Computed values

When ZrN (Fm-3m) is measured, the formation enthalpy is -87 kcal/mol (298 K).
Q: What does PBE give for ZrN (zirconium(III) nitride) [P-6m2, no. 187] (remark: doubtful: it includes the strain energy of another functional's geometry)?
A: The formation energy is -1.37 eV/atom.